clean TiN(100) surface after uptake of 11.2 I atoms/nm², 0.71 nm² slab cell | r²SCAN+rVV10 (remark: a rebuilt layer, which a real surface needn't reach; from a provisional projection) | mean I-Ti ICOHP (added I bonded to 1 Ti): -3.57 eV | mean I-Ti bond order ICOBI (added I bonded to 1 Ti): 1.02